DFT results

amorphous InGaZnO4 (cooled at 3 K/ps), Zn atom (bonded to 4 O; 3.85 Å from the defect) at an O vacancy holding one H (charge +1; as H on metal; the missing O was bonded to 1 In, 1 Ga and 2 Zn; nearest metals Zn at 1.8 Å, In at 2.2 Å, Zn at 2.3 Å, Zn at 3.0 Å and Ga at 3.1 Å) | DFT-r2SCAN (remark: not checked against measurements; a learned potential made the glass; without the cell's charged background, about 0.2 eV higher per unit of positive charge; with the core hole its sign may differ) | initial-state Zn 1s binding energy relative to the average for zinc in the defect-free film: -0.04 eV | initial-state ΔBE(Zn 1s) vs. the same atom without the defect: 0.08 eV